DFT results

HSE06 predicts that the (001) surface of CaSe2O5 (calcium diselenite) (C2/c) (10.7 Å slab) has an average distance from each atom to its closest neighbor of 1.752 angstrom, a film thickness (nucleus to nucleus) of 9.907 angstrom and a minimum interatomic distance of 1.639 angstrom.
r2SCAN gives a (110)-oriented MnCoPtAl surface (F-43m) (8.4 Å slab) an average distance from each atom to its closest neighbor of 2.541 angstrom, a film thickness (nucleus to nucleus) of 6.561 angstrom and a minimum interatomic distance of 2.486 angstrom.
r2SCAN predicts that a (100)-oriented TaNb8 surface (I4/mmm) (9.8 Å slab) has an average distance from each atom to its closest neighbor of 2.784 angstrom, a film thickness (nucleus to nucleus) of 7.921 angstrom and a minimum interatomic distance of 2.749 angstrom.
r2SCAN gives the (110) surface of Nb5Cr4Fe (P4/mmm) (8.6 Å film) an average distance from each atom to its closest neighbor of 2.642 angstrom, a film thickness (nucleus to nucleus) of 6.692 angstrom and a minimum interatomic distance of 2.559 angstrom.
HSE06 predicts that the (11-20) surface of MgCd3S2Se2 (R3m) (10.5 Å film) has an average distance from each atom to its closest neighbor of 2.516 angstrom, a film thickness (nucleus to nucleus) of 9.133 angstrom and a minimum interatomic distance of 2.380 angstrom.
r2SCAN gives a (100)-oriented Ni7Al surface (I4/mmm) (3.5 Å slab) an average distance from each atom to its closest neighbor of 2.372 angstrom, a film thickness (nucleus to nucleus) of 2.050 angstrom and a minimum interatomic distance of 2.335 angstrom.
HSE06 gives the (110) surface of CoCrO4 (cobalt chromate) (Cmcm) (8.9 Å slab) an average distance from each atom to its closest neighbor of 1.675 angstrom, a film thickness (nucleus to nucleus) of 7.447 angstrom and a minimum interatomic distance of 1.592 angstrom.
r2SCAN predicts that a (010)-oriented ordered In0.25Ga0.75P0.5As0.5 surface (Cm) (8.0 Å slab) has an average distance from each atom to its closest neighbor of 2.385 angstrom, a film thickness (nucleus to nucleus) of 6.567 angstrom and a minimum interatomic distance of 2.317 angstrom.
r2SCAN gives a (010)-oriented Nb2IrPdSi2 surface (Pmc21) (22.0 Å slab) an average distance from each atom to its closest neighbor of 2.492 angstrom, a film thickness (nucleus to nucleus) of 20.55 angstrom and a minimum interatomic distance of 2.376 angstrom.
r2SCAN predicts that a (101)-oriented rutile molybdenum dioxide surface (10.4 Å slab) has an average distance from each atom to its closest neighbor of 1.950 angstrom, a film thickness (nucleus to nucleus) of 9.289 angstrom and a minimum interatomic distance of 1.883 angstrom.
PBEsol gives a (0001) surface slab of CoPd (film thickness ~8 Å, {111}-oriented with respect to the parent cubic axes, Ag in place of the outermost Pd) an average distance from each atom to its closest neighbor of 2.499 angstrom, a vertical distance between the top and bottom atoms of 6.372 angstrom and a nearest-neighbour separation between a substitutional atom and the host film of 2.745 angstrom.
r2SCAN gives the (0001) surface of Mg2In7 (P-31m) (21.9 Å film) an average distance from each atom to its closest neighbor of 3.115 angstrom, a film thickness (nucleus to nucleus) of 19.31 angstrom and a minimum interatomic distance of 3.053 angstrom.
PBEsol gives a (100) surface slab of Ca2Au2Al (~15 Å thick, indexed on the ordered crystal's axes, outermost Au replaced by Hg) an average distance from each atom to its closest neighbor of 2.813 angstrom, a vertical distance between the top and bottom atoms of 12.83 angstrom and a nearest-neighbour separation between a substitutional atom and the host film of 2.756 angstrom.
HSE06 gives the (100) surface of Sr4SbTe2Cl (I4/mmm) (6.5 Å film) an average distance from each atom to its closest neighbor of 3.188 angstrom, a film thickness (nucleus to nucleus) of 3.832 angstrom and a minimum interatomic distance of 3.065 angstrom.
PBEsol gives the (010) surface of MnFeS3 (P21/m) (11.3 Å film) (remark: doubtful) an average distance from each atom to its closest neighbor of 2.183 angstrom, a film thickness (nucleus to nucleus) of 10.16 angstrom and a minimum interatomic distance of 2.084 angstrom.
r2SCAN gives a (11-20)-oriented LaCuS2 surface (P3m1) (8.1 Å slab) an average distance from each atom to its closest neighbor of 2.403 angstrom, a film thickness (nucleus to nucleus) of 6.436 angstrom and a minimum interatomic distance of 2.243 angstrom.
r2SCAN predicts that a (010)-oriented Ag4Al3 surface (Cm) (5.9 Å slab) has an average distance from each atom to its closest neighbor of 2.652 angstrom, a film thickness (nucleus to nucleus) of 4.615 angstrom and a minimum interatomic distance of 2.623 angstrom.
r2SCAN gives a (11-20)-oriented CoRhF6 surface (R-3) (9.9 Å slab) an average distance from each atom to its closest neighbor of 1.892 angstrom, a film thickness (nucleus to nucleus) of 10.35 angstrom and a minimum interatomic distance of 1.723 angstrom.
r²SCAN+D3(BJ) gives a sheet of CuV2F12 (P-1) (2 layers) an average distance from each atom to its closest neighbor of 1.787 angstrom, a vertical distance between the top and bottom atoms of 15.38 angstrom and a mean spacing of neighbouring layers of 8.261 angstrom.
HSE06 predicts that the (010) surface of Sc3Ga2N5 (Immm) (6.7 Å film) has an average distance from each atom to its closest neighbor of 2.147 angstrom, a film thickness (nucleus to nucleus) of 4.471 angstrom and a minimum interatomic distance of 2.088 angstrom.
r2SCAN predicts that the (110) surface of BeGeSb2 (I-42d) (8.2 Å film) has an average distance from each atom to its closest neighbor of 2.475 angstrom, a film thickness (nucleus to nucleus) of 6.707 angstrom and a minimum interatomic distance of 2.396 angstrom.
r2SCAN predicts that the (11-20) surface of In4GaTe3Se2 (R-3m) (4.2 Å film) has an average distance from each atom to its closest neighbor of 2.753 angstrom, a film thickness (nucleus to nucleus) of 2.799 angstrom and a minimum interatomic distance of 2.647 angstrom.
r2SCAN predicts that a (100)-oriented Ru2Ir3Co2 surface (C2/m) (8.7 Å slab) has an average distance from each atom to its closest neighbor of 2.532 angstrom, a film thickness (nucleus to nucleus) of 7.804 angstrom and a minimum interatomic distance of 2.476 angstrom.
rVV10 predicts that an atomically thin sheet of CrSCl (chromium sulfide chloride) (P3m1) (3-layer) has an average distance from each atom to its closest neighbor of 2.400 angstrom, a vertical distance between the top and bottom atoms of 14.34 angstrom and a mean spacing of neighbouring layers of 5.791 angstrom.
HSE06 predicts that a (11-20)-oriented MgSnCoF6 surface (P312) (5.3 Å slab) has an average distance from each atom to its closest neighbor of 1.968 angstrom, a film thickness (nucleus to nucleus) of 4.630 angstrom and a minimum interatomic distance of 1.904 angstrom.
r2SCAN gives a (110)-oriented Ir2AuZn3 surface (P4/mmm) (6.5 Å slab) an average distance from each atom to its closest neighbor of 2.583 angstrom, a film thickness (nucleus to nucleus) of 4.642 angstrom and a minimum interatomic distance of 2.501 angstrom.
HSE06+D3 predicts that a sheet of InSb5Te9 (Cm) (2 layers) has an average distance from each atom to its closest neighbor of 2.974 angstrom, a vertical distance between the top and bottom atoms of 17.63 angstrom and a mean spacing of neighbouring layers of 10.31 angstrom.
r2SCAN gives the (100) surface of Al2MnWO8 (Cmmm) (9.3 Å film) an average distance from each atom to its closest neighbor of 1.856 angstrom, a film thickness (nucleus to nucleus) of 8.740 angstrom and a minimum interatomic distance of 1.793 angstrom.
r2SCAN predicts that a (11-20)-oriented BaIrGa2 surface (R-3m) (8.6 Å slab) has an average distance from each atom to its closest neighbor of 2.706 angstrom, a film thickness (nucleus to nucleus) of 7.184 angstrom and a minimum interatomic distance of 2.453 angstrom.
rVV10 gives a sheet of PdSeO3 (C2/m) (3 layers) an average distance from each atom to its closest neighbor of 1.809 angstrom, a vertical distance between the top and bottom atoms of 16.70 angstrom and a mean spacing of neighbouring layers of 6.129 angstrom.
r2SCAN gives a (010)-oriented orthorhombic MnNiGe surface (Pnma) (7.3 Å slab) an average distance from each atom to its closest neighbor of 2.392 angstrom, a film thickness (nucleus to nucleus) of 6.259 angstrom and a minimum interatomic distance of 2.253 angstrom.
PBEsol predicts that a (110)-oriented MnFe3CoNi surface (P4mm) (6.9 Å slab) (remark: doubtful) has an average distance from each atom to its closest neighbor of 2.401 angstrom, a film thickness (nucleus to nucleus) of 5.415 angstrom and a minimum interatomic distance of 2.334 angstrom.